Q: What does r²SCAN+U+rVV10 give for CoWO3(SeO4) (Pmmn)?
A: The net magnetization is 0.0 μB/atom.